DFT results

- oxygen interstitial close to the amorphous SiO2/amorphous InGaZnO4 interface, 3.7 Å deep in the amorphous InGaZnO4 measured from interface #1, number of bonds: 1 to O for charge +2 e, 2 to Ga and 1 to In for charge -2 e: TASK (remark: one site in one model; a metastable level in HSE06; the glass itself may hold the carrier; includes a wider rearrangement of the stack; not converged with the cell's size; its depth differs with its charge; the same calculation in HSE06 missed its lab check) ε(+2/+1) − E_VBM, a-InGaZnO4 1.69 eV, ε(-1/-2) − E_VBM, a-InGaZnO4 0.81 eV
- an O vacancy with added NH near the interface of amorphous Al2O3 on amorphous InGaZnO4, 6.4 Å into the amorphous InGaZnO4 from interface 1: TASK (remark: one site in one model; a metastable level in HSE06; the glass itself may hold the carrier; the passivant doesn't stay bonded at the defect; includes a wider rearrangement of the stack; an unsure charge correction; its depth differs with its charge; the same calculation in HSE06 missed its lab check) ε(+5/+4) − E_VBM, a-InGaZnO4 0.15 eV, ε(+2/+1) − E_VBM, a-InGaZnO4 0.63 eV